Simulation summary

compound & space group & case & method & remark & result \\
\hline
low-density amorphous InGaZnO4 (5.24 g/cm³) & - & O atom (of a hydroxyl; neighbours Zn at 1.97 Å (which has 5 O), In at 2.14 Å (6 O); H at 0.978 Å; 0.98 Å from the defect) at interstitial H (charge -1; as a hydroxyl; nearest metals Zn at 2.5 Å, In at 2.7 Å, In at 2.9 Å, Zn at 3.0 Å and In at 3.4 Å) & r2SCAN ΔSCF & a learned potential made the glass; the structure isn't a minimum in HSE06; it may ionize in a larger cell; metals trap two of the electrons, and in HSE06 such forms are almost never as stable as charge +1; without the cell's charged background, about 0.2 eV higher per unit of positive charge & O 1s binding energy relative to the average for oxygen in the defect-free film 0.05 eV \\
clean Si(111)-2×2 with adatoms & - & band of the rock of BH3 bonded to Si (2 modes per cell) at the reacting site after the step B2H6(g) → BH3* + BH3(g) (at an adatom and the nearest rest atom (bare Si and bare Si)), cell area 1.5 nm² & rev-vdW-DF2 & not checked against measurements; the product may have lower forms & I_IR per cell (E ⊥ surface) 0.0 km/mol \\
HfO2(001) (monoclinic, aminated, 3.8 bridging NH2 + 3.8 bridging OH per nm²) & - & C atom (bonded to 3 H and C) of intact adsorbed EtSH, at a coverage of 0.95/nm² & r2SCAN ΔSCF on r2SCAN+rVV10 geometries & its lab check passed, but had no case like this; the surface is metastable, as it has a lower form & binding energy E_b of the carbon 1s level with respect to the vacuum level of the surface without adsorbates (calibrated to one measured line) 290.22 eV \\
Ru(dmbd)(CO)3 adsorbed on Ru(0001) precovered with 3.8 NH per nm² & - & 1.59 nm² cell, dmbd: 2,3-dimethylbutadiene & rev-vdW-DF2 & - & net adsorbate charge (Bader partitioning of the electron density) -1.18 e; adsorption-induced work function change 0.03 eV; highest harmonic wavenumber of the adsorbate 3126 cm-1 \\
amorphous SiO2 with 4.1 Si-CH3 groups/nm² & - & C atom (in C11H20O2; bonded to 4 C; one of 2 alike) of reacted 2,2,6,6-tetramethyl-3,5-heptanedione (enol) (turned into C12H23O2 (with CH3 from the slab, on Si)), at a coverage of 0.34/nm² & r2SCAN ΔSCF on r2SCAN+rVV10 geometries & its lab check passed, but had no case like this; one small patch, and a learned potential made the glass; other products may be lower & binding energy E_b of the carbon 1s level with respect to the vacuum level of the surface without adsorbates (calibrated to one measured line) 289.74 eV \\
wurtzite BeO & #186 & Ge_Be defect, defect charge of +2 & hybrid DFT (HSE06) & - & interatomic separation r(Ge-O) for the 3 O atoms closest to Ge 1.75 angstrom; harmonic germanium–oxygen stretch constant for the 3 closest oxygen atoms 25.2 eV/Å²; Ge–O distance (4th nearest O atom) 1.76 angstrom; Ge–O stretching force constant for the 4th nearest O atom 22.6 eV/Å² \\
F–P bond cleavage in adsorbed PF, leaving F* and P*, on NiSi2(111) with Si termination & - & - & harmonic transition-state theory on RPBE//rev-vdW-DF2 & - & log₁₀ of the forward rate constant k_f (s⁻¹) at 200 °C 8.2; log₁₀ of the forward rate constant k_f (s⁻¹) at 300 °C 9.0; log₁₀ of the forward rate constant k_f (s⁻¹) at 400 °C 9.6; common logarithm of the rate constant of the back reaction in s⁻¹ per site, at 300 °C and unit coverages -7.2 \\
beta-Si3N4 & - & Au_Si defect, μ_tot(q = -1) = 0 μB, μ_tot(q = -2) = 1 μB, q = -1 in a metastable atomic configuration & r2SCAN + one-dimensional multiphonon theory with HSE06 coupling & a lower electronic state was found; from an extrapolated curve; other routes probably dominate; such values missed their lab check badly, and real capture can be far faster & direct MPE hole capture cross section at 300 K (initial charge -2) 8.3e-18 cm² \\
MoHOF3/Mo(110) & - & - & optB88-vdW//rev-vdW-DF2 & the same calculation in rev-vdW-DF2 missed its lab check; some starts fell apart, so it may be short-lived & E_f (vs. Mo(s), HF(g), H2O(g), H2(g)) -4.58 eV \\
Al adatom on pristine freestanding monolayer h-BN & - & TS for passing through the sheet & r2SCAN+rVV10 & - & deformation energy of the sheet 10.84 eV \\
TiN & #225 & Pt substituting for Ti at the unstable stacking fault for 1/2[1-10] slip on (110) & DFT (r2SCAN) & not checked against measurements; a lower structure may be missing & ΔE_seg (site adjacent to the fault plane, nearest position, negative = segregation favored) -2.222 eV; segregation energy at the lowest-energy site near the fault (negative = bound) -2.762 eV \\
IrF5/Ir(211) & - & - & RPBE//rev-vdW-DF2 & the same calculation in rev-vdW-DF2 missed its lab check on binding energies & ΔG of adsorption at 200 °C and a pressure of 10 Pa, harmonic adsorbate model -1.40 eV; ΔG of adsorption at 300 °C and a pressure of 10 Pa, harmonic adsorbate model -1.09 eV; ΔG of adsorption at 400 °C and a pressure of 10 Pa, harmonic adsorbate model -0.79 eV \\